| crystal | case | theory | lower bound on the transition state's imaginary frequency [cm-1] |
|---|---|---|---|
| slab of Ge(110) whose top-layer atoms are each capped with one H | etch step (*Ge)(*GeH)2GeH + H2O(g) + H2O(g) → (*Ge)(*GeH)GeH(OH) + *GeH2 + H2O(g) (H2O breaking the Ge-Ge chain bond, with a second H2O as the proton's relay), lateral cell size: 1.36 nm² | r2SCAN+rVV10 | 544 |